{"compound": "MoTeS/WS2 bilayer", "method": "r2SCAN+rVV10 with HSE06 band edges", "CBO (MoTeS relative to WS2) [eV]": -0.924}
{"compound": "Te4O9(0001) [R-3] with a Na2S(111) [Fm-3m] overlayer", "method": "r2SCAN+rVV10 with HSE06 band edges", "VBO (Na2S relative to Te4O9) [eV]": 1.46, "CBO (Na2S relative to Te4O9) [eV]": 1.43}
{"compound": "amorphous Y0.9Hf0.1O1.55 on InAs", "method": "dielectric-dependent PBE0", "remark": "a learned potential made the glass; this method failed its lab check", "calculated energy gap of the insulator [eV]": 5.746}
{"compound": "a-Y0.6Mg0.4O1.3 on top of GaN", "method": "r2SCAN with hybrid band edges", "remark": "a learned potential made the glass; this method failed a lab check: barrier for electrons", "CBO (Y0.6Mg0.4O1.3 relative to GaN) [eV]": 1.353}